First-principles data

Compound; Space group; Theory; Result
MgZnSiGeO6; R3; DFT-PBEsol; "density ρ 5.072 g cm⁻³; mean distance to the closest neighbouring atom 1.849 Å; lattice parameter along the a axis 4.865 Å; c lattice constant 13.72 Å; mean bond length at the Ge site for 6-fold coordination 1.908 Å; mean bond length at the Si site for 6-fold coordination 1.807 Å"
Hf2Ti2NbC5; Imm2; DFT-r2SCAN; "density ρ 8.870 g cm⁻³; mean distance to the closest neighbouring atom 2.231 Å; lattice parameter along the a axis 3.180 Å; lattice parameter b 4.489 Å; c lattice constant 15.88 Å; mean bond length at the C site for 6-fold coordination 2.247 Å"